DFT results

crystal, space group, case, functional, result
Ba2ZrSnO6, P4/mmm, -, SevenNet-0 (machine-learned potential), frequency of the lowest Γ-point optical mode (negative values denote imaginary frequencies) 76.25 cm-1
ordered Sn0.5Ge0.5O2, Cmmm, "(010) in-plane biaxial strain of +3%, no out-of-plane cell relaxation", CHGNet 0.3.0 (machine-learned potential), E_strained − E_unstrained 29.19 meV atom⁻¹; mean in-plane normal stress in the tension-positive convention 12.51 GPa